DFT results

formula	symmetry	theory	formation energy [eV/atom]	measured
Ru1 V1	Pmma, No. 51	r2SCAN	-0.32	-
Bi2Mn3O8F2	C2/m	r2SCAN	-1.95	-
Heusler Pd2HfIn	-	r2SCAN	-0.73	-
Cs1 Mn1 Se3 Sm1	Cmcm, No. 63	r2SCAN+rVV10	-1.69	-
Bi4 Hf3 Ni3	I-43d, No. 220	r2SCAN	-0.24	-
B2 Ba1 Ga2 O7	Cmcm, No. 63	HSE06	-2.46	-
BeB2O4	Pc	PBE	-2.45	-
ferrous sulfide (FeS)	I-4m2, No. 119	r2SCAN+rVV10	-0.48	FeS (α, iron-rich pyrrhotite): formation enthalpy -100 kJ/mol, or -0.5182 eV/atom
Rb2 S2 Se1 Si1	C2/m, No. 12	r2SCAN+rVV10	-1.26	-
Ba1 C2 Ni1	I-4m2, No. 119	r2SCAN+rVV10	-0.07	-
Pt6Be2Al7	C2/m	r2SCAN	-0.91	-
BaTiF5	Imma	r2SCAN+U	-3.84	-
KLiCdS2	R3m	r2SCAN+rVV10	-1.21	-
In4 Mg1 Sn1 Zr2	I4/mmm, No. 139	r2SCAN	-0.26	-
RbEuBr3	Pnma	r2SCAN	-2.20	-
H2 O2 S1 Zr1	P4mm, No. 99	r2SCAN+rVV10	-1.75	-